[ωB97M-V with measured sublimation enthalpies] the reaction 1/3 [CuCl]3(g) + 1/2 CH3CH(CH3)OH(g) → Cu(s) + 1/2 CH3C(CH3)O(g) + HCl(g) (remark: this method missed its lab check): ΔH_rxn(298 K) = 0.25 eV
[ωB97M-V with measured sublimation enthalpies] reaction WBr5(g) + 5/3 NH3(g) → W(s) + 5/6 N2(g) + 5 HBr(g), per W atom deposited (remark: this method missed its lab check): ΔH_rxn(298 K) = 0.77 eV
[CCSD(T) with measured sublimation enthalpies] the reaction Rh(EtCp)(chd)(g) + 17/2 H2(g) → Rh(s) + C6H6(g) + 7 CH4(g), chd: 1,3-cyclohexadiene: ΔH_rxn(298 K) = -6.45 eV